Calculated properties

GGA-PBE run on Ge3 N8 Si3 in Imm2, No. 44, indium at the silicon position (4-fold site), 1-in-6 replacement finished: lattice constant a = 5.747 Å, lattice constant b = 5.802 Å, lattice constant c = 8.222 Å, mean distance from the doped site to its 4 nearest neighbours = 2.082 Å, change in volume per atom = 5.145 %
r²SCAN run on rock salt HfN in Fm-3m, No. 225, (001) facet, 9.0 Å slab (remark: doubtful: it includes the strain energy of another functional's geometry) finished: surface energy = 1.74 J/m²
PW91 run on LiPtF6 in R-3 (remark: doubtful) finished: density of states within about 0.4 eV of the Fermi level = 0.609 states/eV per atom
LDA run on C2 Si1 Zr1 in R3m, No. 160, (11-20) facet, 9.9 Å slab (remark: doubtful: it includes the strain energy of another functional's geometry) finished: surface energy = 1.47 J/m²